DFT results

Formula	Space group	Case	Functional	Result	experiment
TiBeSi	P63/mmc	spin-orbit: if heavy	phonons alone in r2SCAN, at 300 K	phonon-limited electrical resistivity at 300 K 13.15 μΩ·cm; electronic mean free path ℓ at T = 300 K from r²SCAN, with any spin–orbit coupling correction included 16.5 nm	-
Zr4BeB7	P-6m2	spin-orbit: if heavy	phonons alone in r2SCAN, at 300 K	phonon-limited electrical resistivity at 300 K 9.84 μΩ·cm; electronic mean free path ℓ at T = 300 K from r²SCAN, with any spin–orbit coupling correction included 18.1 nm	-
YMnCu4	F-43m	-	phonons alone in PBEsol, with the spins held in order, at 300 K	phonon-limited electrical resistivity at 300 K 24.62 μΩ·cm; phonon-limited electron mean free path at 300 K 7.8 nm	-
MgSc3Zr2N6	C2/m	spin-orbit: if heavy	phonons alone in r2SCAN, at 300 K	phonon-limited electrical resistivity at 300 K 16.44 μΩ·cm; electronic mean free path ℓ at T = 300 K from r²SCAN, with any spin–orbit coupling correction included 14.1 nm	-
rhombohedral Al4 As2 Ca1 Ir1	R3̄m, rhombohedral	spin-orbit: if heavy	the Boltzmann equation for a metal (on r2SCAN's electron-phonon coupling, with PBEsol's spin-orbit correction)	phonon-limited electrical resistivity at 300 K 23.46 μΩ·cm; phonon-limited resistivity at 300 K along the most conductive direction (r2SCAN, with any spin-orbit correction) 15.84 μΩ·cm; resistivity anisotropy ρ_max/ρ_min (r2SCAN, with any spin-orbit correction) 39.07; electronic mean free path ℓ at T = 300 K from r²SCAN, with any spin–orbit coupling correction included 20.9 nm; Drude relaxation time at 300 K (r2SCAN, with any spin-orbit correction) 24.1 fs; line resistivity at 8 nm linewidth and 300 K (square cross-section, r2SCAN with any spin-orbit coupling correction) 40.0 μΩ·cm	-
trigonal Al1 Co2 Fe3	P3̄m1, trigonal	-	phonons alone in PBEsol, with the spins held in order, at 300 K	phonon-limited electrical resistivity at 300 K 12.76 μΩ·cm; phonon-limited electron mean free path at 300 K 17.4 nm	-
orthorhombic Al1 Cu4 Zn1	Amm2, orthorhombic	spin-orbit: if heavy	phonons alone in r2SCAN, at 300 K	phonon-limited electrical resistivity at 300 K 4.25 μΩ·cm; electronic mean free path ℓ at T = 300 K from r²SCAN, with any spin–orbit coupling correction included 20.1 nm	-
hexagonal B4 Nb1 Sc1	P6/mmm, hexagonal	spin-orbit: if heavy	phonons alone in r2SCAN, at 300 K	phonon-limited electrical resistivity at 300 K 8.06 μΩ·cm; electronic mean free path ℓ at T = 300 K from r²SCAN, with any spin–orbit coupling correction included 25.3 nm	-
monoclinic S4 Sc3	C2/m, monoclinic	spin-orbit: if heavy	phonons alone in r2SCAN, at 300 K	phonon-limited electrical resistivity at 300 K 33.60 μΩ·cm; electronic mean free path ℓ at T = 300 K from r²SCAN, with any spin–orbit coupling correction included 8.0 nm	-
Hf4B4BiS	P-6m2	spin-orbit: if heavy	the Boltzmann equation for a metal (on r2SCAN's electron-phonon coupling, with PBEsol's spin-orbit correction)	phonon-limited electrical resistivity at 300 K 21.51 μΩ·cm; phonon-limited resistivity at 300 K along the most conductive direction (r2SCAN, with any spin-orbit correction) 15.54 μΩ·cm; resistivity anisotropy ρ_max/ρ_min (r2SCAN, with any spin-orbit correction) 5.95; electronic mean free path ℓ at T = 300 K from r²SCAN, with any spin–orbit coupling correction included 9.7 nm; Drude relaxation time at 300 K (r2SCAN, with any spin-orbit correction) 13.0 fs; line resistivity at 8 nm linewidth and 300 K (square cross-section, r2SCAN with any spin-orbit coupling correction) 27.4 μΩ·cm	-
hexagonal B8 Hf3 Li1	P6/mmm, hexagonal	spin-orbit: if heavy	the Boltzmann equation for a metal (on r2SCAN's electron-phonon coupling, with PBEsol's spin-orbit correction)	phonon-limited electrical resistivity at 300 K 14.82 μΩ·cm; phonon-limited resistivity at 300 K along the most conductive direction (r2SCAN, with any spin-orbit correction) 11.66 μΩ·cm; resistivity anisotropy ρ_max/ρ_min (r2SCAN, with any spin-orbit correction) 2.78; electronic mean free path ℓ at T = 300 K from r²SCAN, with any spin–orbit coupling correction included 16.4 nm; Drude relaxation time at 300 K (r2SCAN, with any spin-orbit correction) 22.5 fs; line resistivity at 8 nm linewidth and 300 K (square cross-section, r2SCAN with any spin-orbit coupling correction) 29.4 μΩ·cm	-
FeNi7	Fm-3m	-	phonons alone in PBEsol, with the spins held in order, at 300 K	phonon-limited electrical resistivity at 300 K 2.03 μΩ·cm; phonon-limited electron mean free path at 300 K 66.4 nm	-
AlB2-type BaGa2	P6/mmm	spin-orbit: if heavy	phonons alone in r2SCAN, at 300 K	phonon-limited electrical resistivity at 300 K 82.85 μΩ·cm; electronic mean free path ℓ at T = 300 K from r²SCAN, with any spin–orbit coupling correction included 3.8 nm	-
tetragonal N2 Sc1 Ti1	P4/mmm, tetragonal	spin-orbit: if heavy	phonons alone in r2SCAN, at 300 K	phonon-limited electrical resistivity at 300 K 18.52 μΩ·cm; electronic mean free path ℓ at T = 300 K from r²SCAN, with any spin–orbit coupling correction included 5.9 nm	-
orthorhombic Al1 Ca1 Ir1	Pnma, orthorhombic	spin-orbit: if heavy	the Boltzmann equation for a metal (on r2SCAN's electron-phonon coupling, with PBEsol's spin-orbit correction)	phonon-limited electrical resistivity at 300 K 28.60 μΩ·cm; phonon-limited resistivity at 300 K along the most conductive direction (r2SCAN, with any spin-orbit correction) 25.98 μΩ·cm; resistivity anisotropy ρ_max/ρ_min (r2SCAN, with any spin-orbit correction) 1.27; electron mean free path λ (300 K) 7.9 nm; Drude relaxation time at 300 K (r2SCAN, with any spin-orbit correction) 12.3 fs; line resistivity at 8 nm linewidth and 300 K (square cross-section, r2SCAN with any spin-orbit coupling correction) 37.5 μΩ·cm	-
tetragonal H6 Lu1 Th2	I4/mmm, tetragonal	spin-orbit: if heavy	the Boltzmann equation for a metal (on r2SCAN's electron-phonon coupling, with PBEsol's spin-orbit correction)	phonon-limited electrical resistivity at 300 K 13.02 μΩ·cm; phonon-limited resistivity at 300 K along the most conductive direction (r2SCAN, with any spin-orbit correction) 12.30 μΩ·cm; resistivity anisotropy ρ_max/ρ_min (r2SCAN, with any spin-orbit correction) 1.09; electronic mean free path ℓ at T = 300 K from r²SCAN, with any spin–orbit coupling correction included 19.9 nm; Drude relaxation time at 300 K (r2SCAN, with any spin-orbit correction) 33.9 fs; line resistivity at 8 nm linewidth and 300 K (square cross-section, r2SCAN with any spin-orbit coupling correction) 22.4 μΩ·cm	-
monoclinic Mg3 N7 Ti4	C2/m, monoclinic	spin-orbit: if heavy	phonons alone in r2SCAN, at 300 K	phonon-limited electrical resistivity at 300 K 52.39 μΩ·cm; electronic mean free path ℓ at T = 300 K from r²SCAN, with any spin–orbit coupling correction included 5.2 nm	-
tetragonal N4 O1 Ti4	I4/m, tetragonal	spin-orbit: if heavy	phonons alone in r2SCAN, at 300 K	phonon-limited electrical resistivity at 300 K 29.45 μΩ·cm; electronic mean free path ℓ at T = 300 K from r²SCAN, with any spin–orbit coupling correction included 5.2 nm	-
HfZrN2	P4/mmm	spin-orbit: if heavy	the Boltzmann equation for a metal (on r2SCAN's electron-phonon coupling, with PBEsol's spin-orbit correction)	phonon-limited electrical resistivity at 300 K 15.19 μΩ·cm; phonon-limited resistivity at 300 K along the most conductive direction (r2SCAN, with any spin-orbit correction) 15.16 μΩ·cm; resistivity anisotropy ρ_max/ρ_min (r2SCAN, with any spin-orbit correction) 1.00; electronic mean free path ℓ at T = 300 K from r²SCAN, with any spin–orbit coupling correction included 4.6 nm; Drude relaxation time at 300 K (r2SCAN, with any spin-orbit correction) 4.0 fs; line resistivity at 8 nm linewidth and 300 K (square cross-section, r2SCAN with any spin-orbit coupling correction) 21.5 μΩ·cm	-
cubic Co7 Fe1	Fm3̄m, cubic	-	phonons alone in PBEsol, with the spins held in order, at 300 K	phonon-limited electrical resistivity at 300 K 2.46 μΩ·cm; phonon-limited electron mean free path at 300 K 57.9 nm	-
monoclinic Ga4 Ge1 Hf1 Ta1 Zn1	P2, monoclinic	spin-orbit: if heavy	the Boltzmann equation for a metal (on r2SCAN's electron-phonon coupling, with PBEsol's spin-orbit correction)	phonon-limited electrical resistivity at 300 K 17.66 μΩ·cm; phonon-limited resistivity at 300 K along the most conductive direction (r2SCAN, with any spin-orbit correction) 15.37 μΩ·cm; resistivity anisotropy ρ_max/ρ_min (r2SCAN, with any spin-orbit correction) 1.35; electronic mean free path ℓ at T = 300 K from r²SCAN, with any spin–orbit coupling correction included 16.0 nm; Drude relaxation time at 300 K (r2SCAN, with any spin-orbit correction) 20.5 fs; line resistivity at 8 nm linewidth and 300 K (square cross-section, r2SCAN with any spin-orbit coupling correction) 38.3 μΩ·cm	-
tetragonal P1 Si1 Ta1	P4/nmm, tetragonal	spin-orbit: if heavy	the Boltzmann equation for a metal (on r2SCAN's electron-phonon coupling, with PBEsol's spin-orbit correction)	phonon-limited electrical resistivity at 300 K 53.74 μΩ·cm; phonon-limited resistivity at 300 K along the most conductive direction (r2SCAN, with any spin-orbit correction) 49.51 μΩ·cm; resistivity anisotropy ρ_max/ρ_min (r2SCAN, with any spin-orbit correction) 1.31; electronic mean free path ℓ at T = 300 K from r²SCAN, with any spin–orbit coupling correction included 7.4 nm; Drude relaxation time at 300 K (r2SCAN, with any spin-orbit correction) 15.8 fs; line resistivity at 8 nm linewidth and 300 K (square cross-section, r2SCAN with any spin-orbit coupling correction) 84.6 μΩ·cm	-
hexagonal Ni3 Pt1	P6₃/mmc, hexagonal	-	phonons alone in PBEsol, with the spins held in order, at 300 K	phonon-limited electrical resistivity at 300 K 3.84 μΩ·cm; phonon-limited electron mean free path at 300 K 42.8 nm	-
cubic Co2 Fe1 Sc1	Fm3̄m, cubic	-	phonons alone in PBEsol, with the spins held in order, at 300 K	phonon-limited electrical resistivity at 300 K 11.97 μΩ·cm; phonon-limited electron mean free path at 300 K 11.9 nm	-
tetragonal Ge1 Li3 Pt4	I4/mmm, tetragonal	spin-orbit: if heavy	the Boltzmann equation for a metal (on r2SCAN's electron-phonon coupling, with PBEsol's spin-orbit correction)	phonon-limited electrical resistivity at 300 K 4.50 μΩ·cm; phonon-limited resistivity at 300 K along the most conductive direction (r2SCAN, with any spin-orbit correction) 4.37 μΩ·cm; resistivity anisotropy ρ_max/ρ_min (r2SCAN, with any spin-orbit correction) 1.05; electronic mean free path ℓ at T = 300 K from r²SCAN, with any spin–orbit coupling correction included 46.5 nm; Drude relaxation time at 300 K (r2SCAN, with any spin-orbit correction) 37.7 fs; line resistivity at 8 nm linewidth and 300 K (square cross-section, r2SCAN with any spin-orbit coupling correction) 27.0 μΩ·cm	-
cubic Sb3 Sc4 Sn1	Pm3̄m, cubic	spin-orbit: if heavy	the Boltzmann equation for a metal (on r2SCAN's electron-phonon coupling, with PBEsol's spin-orbit correction)	phonon-limited electrical resistivity at 300 K 24.06 μΩ·cm; phonon-limited resistivity at 300 K along the most conductive direction (r2SCAN, with any spin-orbit correction) 24.06 μΩ·cm; resistivity anisotropy ρ_max/ρ_min (r2SCAN, with any spin-orbit correction) 1.00; electronic mean free path ℓ at T = 300 K from r²SCAN, with any spin–orbit coupling correction included 13.5 nm; Drude relaxation time at 300 K (r2SCAN, with any spin-orbit correction) 20.8 fs; line resistivity at 8 nm linewidth and 300 K (square cross-section, r2SCAN with any spin-orbit coupling correction) 64.8 μΩ·cm	-
orthorhombic B3 Be1 Ti2	Imma, orthorhombic	spin-orbit: if heavy	phonons alone in r2SCAN, at 300 K	phonon-limited electrical resistivity at 300 K 16.40 μΩ·cm; electronic mean free path ℓ at T = 300 K from r²SCAN, with any spin–orbit coupling correction included 10.5 nm	-
orthorhombic Co1 Ga2 Ge1 Ni2	Amm2, orthorhombic	spin-orbit: if heavy	phonons alone in r2SCAN, at 300 K	phonon-limited electrical resistivity at 300 K 6.80 μΩ·cm; electronic mean free path ℓ at T = 300 K from r²SCAN, with any spin–orbit coupling correction included 19.1 nm	-
cubic Cu1 Hf4 Ni3 Sn4	P4̄3m, cubic	spin-orbit: if heavy	the Boltzmann equation for a metal (on r2SCAN's electron-phonon coupling, with PBEsol's spin-orbit correction)	phonon-limited electrical resistivity at 300 K 23.75 μΩ·cm; phonon-limited resistivity at 300 K along the most conductive direction (r2SCAN, with any spin-orbit correction) 23.75 μΩ·cm; resistivity anisotropy ρ_max/ρ_min (r2SCAN, with any spin-orbit correction) 1.00; electron mean free path λ (300 K) 12.7 nm; Drude relaxation time at 300 K (r2SCAN, with any spin-orbit correction) 25.6 fs; line resistivity at 8 nm linewidth and 300 K (square cross-section, r2SCAN with any spin-orbit coupling correction) 46.3 μΩ·cm	-
fluorite-type cobalt disilicide	Fm3̄m, cubic	spin-orbit: if heavy	phonons alone in r2SCAN, at 300 K	phonon-limited electrical resistivity at 300 K 9.02 μΩ·cm; electronic mean free path ℓ at T = 300 K from r²SCAN, with any spin–orbit coupling correction included 11.0 nm	resistivity = 15 μΩ cm (fluorite, 298 K, approximate)
rhombohedral N2 Sc1 Zr1	R3̄m, rhombohedral	spin-orbit: if heavy	phonons alone in r2SCAN, at 300 K	phonon-limited electrical resistivity at 300 K 13.47 μΩ·cm; electronic mean free path ℓ at T = 300 K from r²SCAN, with any spin–orbit coupling correction included 8.0 nm	-
Ni2Cu5Al	P4/mmm	spin-orbit: if heavy	phonons alone in r2SCAN, at 300 K	phonon-limited electrical resistivity at 300 K 3.22 μΩ·cm; electronic mean free path ℓ at T = 300 K from r²SCAN, with any spin–orbit coupling correction included 29.9 nm	-